Computed values

| Compound | Case | Theory | Remark | Result |
|---|---|---|---|---|
| hydrogen-terminated Si(110) surface | reaction SiCl2(g) + H* → SiHCl2* (insertion in a surface bond) at a surface Si atom, 1.25 nm² slab cell | transition-state theory on r2SCAN+rVV10 | not checked against measurements | log10 r (r in s⁻¹ per free site), from the gas phase at 1 Torr and 400 °C 0.4; log10 r (r in s⁻¹ per free site), from the gas phase at 1 Torr and 600 °C 0.7; log10 r (r in s⁻¹ per free site), from the gas phase at 1 Torr and 800 °C 0.9; log10 r (r in s⁻¹ per free site), from the gas phase at 1 Torr and 1000 °C 1.1; log10 of the surface reaction rate constant in s⁻¹, starting from the adsorbed state, at 400 °C 8.0; log10 of the surface reaction rate constant in s⁻¹, starting from the adsorbed state, at 600 °C 9.0 |
| α-cristobalite SiO2(101) slab terminated by 4.9 single Si–OH groups per nm² of surface | etch step (*O)SiF3 + H2S(g) → *OH + SiF3(SH)(g) (H2S breaking the last Si-O back bond; once the site has reacted with 2 HF), periodic slab with a lateral area of 1.63 nm² | transition-state theory on HSE06-D3(BJ)//r2SCAN+rVV10 | r2SCAN+rVV10 missed its lab check on barriers | log₁₀ of the barrier-crossing rate (s⁻¹ per free site) from the gas phase at 25 °C and 1 Torr -22.4; log₁₀ of the barrier-crossing rate (s⁻¹ per free site) from the gas phase at 250 °C and 1 Torr -12.2; log₁₀ of the barrier-crossing rate (s⁻¹ per free site) from the gas phase at 600 °C and 1 Torr -6.6; log10 k (k in s⁻¹, reaction from the adsorbed state, 25 °C) -19.8; log10 k (k in s⁻¹, reaction from the adsorbed state, 250 °C) -6.5; log10 k (k in s⁻¹, reaction from the adsorbed state, 600 °C) 0.5 |
| beta-Si3N4 (0001) surface, 6.0 NH2/nm² + 6.0 NH/nm² | reaction N-HfCl(NH2)2* + NH3 → N-Hf(NH2)3* + HCl (co-reactant's ligand exchange; following N-H* + HfCl4 → N-HfCl3* + HCl and then N-HfCl3* + NH3 → N-HfCl2(NH2)* + HCl and then N-HfCl2(NH2)* + NH3 → N-HfCl(NH2)2* + HCl; the grafted Hf is bonded to one N and three NH2 of the surface), 1.50 nm² slab cell | transition-state theory on RPBE//r2SCAN+rVV10 | r2SCAN+rVV10 missed its lab check on barriers; the products lie above the transition state | log10 r (r in s⁻¹ per free site), from the gas phase at 1 Torr and 100 °C -10.6; log10 r (r in s⁻¹ per free site), from the gas phase at 1 Torr and 200 °C -7.9; log10 r (r in s⁻¹ per free site), from the gas phase at 1 Torr and 300 °C -6.1; log10 r (r in s⁻¹ per free site), from the gas phase at 1 Torr and 400 °C -4.8; log10 of the surface reaction rate constant in s⁻¹, starting from the adsorbed state, at 100 °C -2.4 |
| Si0.5Ge0.5(100), with OH on each dimer's Si and H on its Ge, on alternate sides of the row | etch step (*Ge)(*GeH)(*Si)Si(OH) + HF(g) → (*Ge)(*GeH)(*Si)SiF + H2O(g) (HF replacing OH), at the Si that starts bonded to O at 1.66, Si at 2.36, Ge at 2.40 and Ge at 2.47 Å, whose 1.66 Å bond breaks, 1.22 nm² cell | transition-state theory on RPBE//r2SCAN+rVV10 | r2SCAN+rVV10 missed its lab check on barriers; one random arrangement of the alloy | log₁₀ of the barrier-crossing rate (s⁻¹ per free site) from the gas phase at 25 °C and 1 Torr -12.1; log₁₀ of the barrier-crossing rate (s⁻¹ per free site) from the gas phase at 250 °C and 1 Torr -5.9; log₁₀ of the barrier-crossing rate (s⁻¹ per free site) from the gas phase at 600 °C and 1 Torr -2.6; log10 k (k in s⁻¹, reaction from the adsorbed state, 25 °C) -7.2; log10 k (k in s⁻¹, reaction from the adsorbed state, 250 °C) 1.2; log10 k (k in s⁻¹, reaction from the adsorbed state, 600 °C) 5.6 |
| otherwise hydrogen-covered Si0.75Ge0.25(001)-(2×1) surface, epitaxially strained to the Si lattice parameter (−1.0%) | reaction Si2H6(g) → SiH3* + SiH3* (dissociative adsorption) at the two atoms of one dimer (bare Si and bare Si), 2.36 nm² slab cell | transition-state theory on ωB97M-V//r2SCAN+rVV10 with a CCSD(T) cluster correction | r2SCAN+rVV10 missed its lab check on barriers; one random arrangement of the alloy | log10 r (r in s⁻¹ per free site), from the gas phase at 1 Torr and 400 °C -0.3; log10 r (r in s⁻¹ per free site), from the gas phase at 1 Torr and 600 °C 0.3; log10 r (r in s⁻¹ per free site), from the gas phase at 1 Torr and 800 °C 0.7; log10 r (r in s⁻¹ per free site), from the gas phase at 1 Torr and 1000 °C 1.1; log10 of the surface reaction rate constant in s⁻¹, starting from the adsorbed state, at 400 °C 7.6; log10 of the surface reaction rate constant in s⁻¹, starting from the adsorbed state, at 600 °C 8.8 |
| otherwise H-saturated 4H-SiC(0001) | reaction SiCl3CH3(g) → SiCl2CH3* + Cl* (dissociative adsorption) at two neighbouring top atoms (bare Si and bare Si), 0.98 nm² slab cell | transition-state theory on rev-vdW-DF2//r2SCAN+rVV10 | r2SCAN+rVV10 missed its lab check on barriers; a spin crossing wasn't calculated; its electronic state is in doubt | log10 r (r in s⁻¹ per free site), from the gas phase at 1 Torr and 1100 °C 2.1; log10 r (r in s⁻¹ per free site), from the gas phase at 1 Torr and 1350 °C 2.0; log10 r (r in s⁻¹ per free site), from the gas phase at 1 Torr and 1600 °C 2.0 |
| (2×1)-reconstructed Ge(100) surface with each dimer atom capped by a single H | etch step (*Ge)2(*GeH)GeH + HBr(g) → (*Ge)2(*GeH)GeBr + H2(g) (HBr replacing H), periodic slab with a lateral area of 1.28 nm² | transition-state theory on rev-vdW-DF2//r2SCAN+rVV10 | r2SCAN+rVV10 missed its lab check on barriers; a lower path may exist | log₁₀ of the barrier-crossing rate (s⁻¹ per free site) from the gas phase at 25 °C and 1 Torr -8.9; log₁₀ of the barrier-crossing rate (s⁻¹ per free site) from the gas phase at 250 °C and 1 Torr -3.6; log₁₀ of the barrier-crossing rate (s⁻¹ per free site) from the gas phase at 600 °C and 1 Torr -0.6; log10 k (k in s⁻¹, reaction from the adsorbed state, 25 °C) -2.5; log10 k (k in s⁻¹, reaction from the adsorbed state, 250 °C) 4.0 |